Calculated properties

We ran PET-MAD-S 1.6 (machine-learned potential) on Cd7S2Se5 (Immm) (ordered Immm structure with 29% unlike-atom pairs) and found that its configurational energy relative to the ordered Immm structure containing 48% unlike pairs is -0.613 meV per atom.